DFT results

Q: What does PBEsol give for the (100) surface of AlB2P2As (C2) (10.3 Å film)?
A: The ionization potential (IP) is 4.9 eV.

Q: What does HSE12s give for Sn at the In position in a sheet of InS (1 in 18)?
A: The ionization potential (IP) is 4.6 eV.

Task: estimate the r²SCAN+D3(BJ) result for a 2D sheet of monoclinic PtSSe (C2/m, monoclinic) (3 layers).
Answer: ionization potential (IP) 5.5 eV

Task: estimate the HSE06+D3 result for a 2D sheet of orthorhombic InGaSe$_{2}$ (Imm2, orthorhombic) (2 layers).
Answer: ionization potential (IP) 6.1 eV

Task: estimate the HSE12s+SOC result for a (110) slab of orthorhombic WTiO$_{4}$ (Pmc2$_{1}$, orthorhombic) (3.6 Å film) (remark: doubtful: this k-mesh is coarse for a metal).
Answer: ionization potential (IP) 5.4 eV

Task: estimate the PBEsol result for a (11$\bar{2}$0) slab of trigonal CsTlTe (P3m1, trigonal) (14.9 Å film).
Answer: ionization potential (IP) 2.9 eV

Task: estimate the PBEsol result for a (110) slab of cubic KTlCl$_{2}$ (Fm$\bar{3}$m, cubic) (8.0 Å film).
Answer: ionization potential (IP) 5.6 eV

Task: estimate the PBEsol result for a (110) slab of tetragonal BaGeAs$_{2}$ (I$\bar{4}$2d, tetragonal) (13.2 Å film).
Answer: ionization potential (IP) 3.9 eV

Q: What does HSE06 give for a (010) slab of monoclinic LiVF$_{6}$ (C2/m, monoclinic) (10.8 Å film)?
A: The ionization potential (IP) is 11.1 eV.

Task: estimate the PBEsol result for the (100) surface of Zn2GaPN4 (I-4) (8.9 Å film).
Answer: ionization potential (IP) 6.2 eV

Task: estimate the PBEsol result for the (11-20) surface of InSnI3 (R-3) (8.0 Å film).
Answer: ionization potential (IP) 5.2 eV

Q: What does PBEsol give for a (11$\bar{2}$0) slab of rhombohedral InAl$_{3}$N$_{4}$ (R3m, rhombohedral) (8.0 Å film)?
A: The ionization potential (IP) is 5.3 eV.